DFT results

[DFT (PBEsol)] YWO₄ (No. 65): E_f = -2.69 eV per atom
[DFT (PBEsol)] Ta₃Ru (No. 223): total EPC strength λ = 0.395, average distance an electron travels between collisions at 300 K = 5.290 nm
[rigid-ion Morse (force field)] Mg₅ZnO₆ (No. 164), pressurized to 20 GPa: mean atomic volume = 8.6 Å³/atom
[MACE-MPA-0 (machine-learned potential)] WRu2Ni (P4/mmm), +1% uniaxial strain along [001]: strain energy = 0.877 meV/atom, axial stress under uniaxial loading (tensile positive) = 2.046 GPa
[r2SCAN meta-GGA] half-Heusler TiPtGe, +3% biaxial strain parallel to (110), zero out-of-plane strain: theoretical E_g (direct) = 1.733 eV
[PBEsol+SOC] Pt₂Al₃ (No. 139), keeping the Ru₂Al₃ lattice: mean density of states in a window of roughly ±0.2 eV centred on E_F = 0.231 states/eV per atom
[HSE06 hybrid DFT] HfTi3P2 (I4mm): theoretical energy band gap = 0.00 eV
[WC] In₂B₂PSbAs₂ (No. 6): mean atomic volume = 21.0 Å³/atom
[DFT (PBEsol)] VCu₂ (No. 63): mass density = 8.267 g/cm^3, average nearest-neighbor distance ⟨d_NN⟩ = 2.502 Å, lattice constant a = 7.578 Å, unit cell dimension b = 4.519 Å, lattice parameter c = 4.177 Å, average of the 10 shortest interatomic distances from the Cu site = 2.555 Å
[DFT-LDA] CuZnAs (No. 186): mean atomic volume = 16.9 Å³/atom
[r2SCAN meta-GGA] Al₃P₂As (No. 44): lattice constant a = 3.918 Å, unit cell dimension b = 11.75 Å, lattice parameter c = 5.536 Å, mass density = 2.838 g/cm^3, average nearest-neighbor distance ⟨d_NN⟩ = 2.382 Å, minimum first-shell distance around Al = 2.371 Å
[HSE06 hybrid DFT] zinc-blende MnO: magnetic moment = 2.50 Bohr magnetons per atom
[DFT (PBEsol)] InGaAl4N3P3 (Cm): E_f = -0.60 eV per atom
[PET-OMat-S+D3(BJ) (machine-learned potential)] HfSn₂S₆ (No. 148): isotropic shear modulus μ (Hill approximation) = 23.52 GPa, E_VRH = 59.24 GPa, elastic stiffness c11 = 122.5 GPa, elastic stiffness c12 = 38.15 GPa, elastic stiffness c13 = 15.44 GPa, elastic stiffness c33 = 42.88 GPa
[DFT (PBEsol)] Tl₃ClBr₂ (No. 71) (remark: without LO-TO splitting): highest-frequency Γ mode without LO–TO splitting = 117 cm-1
[PET-MAD-S 1.6 (machine-learned potential)] La2Ag3AuSi4 (C222), at 1.5 GPa: minimum optical phonon frequency ω_min at the Γ point (imaginary modes negative) = 70.24 cm-1
[HSE06 hybrid DFT] Ca₄BiSe₂I (No. 139), keeping the Ca₄BiTe₂I lattice: theoretical E_g (direct) = 2.119 eV
[r2SCAN meta-GGA] V₃Zn₄ (No. 191): mean atomic volume = 14.2 Å³/atom
[DFT (PBEsol)] MoN (No. 194): resistivity ρ at 300 K = 15.0 μΩ cm
[DFT-LDA] BaSrF₂ (No. 166): minimum optical phonon frequency ω_min at the Γ point (imaginary modes negative) = 72.01 cm-1
[DFT (PBEsol)] KMnTe₂ (No. 119) (remark: without LO-TO splitting): highest-frequency Γ mode without LO–TO splitting = 209 cm-1
[DFT (PBEsol)] Sc₄Ga₂CN (No. 164): resistivity ρ at 300 K = 92.6 μΩ cm
[DFT (PBEsol)] CdPbSe2 (Pmc21): mean atomic volume = 31.7 Å³/atom
[PET-OMAD-S (machine-learned potential)] V₆RhSi (No. 200): bulk modulus K = 202 GPa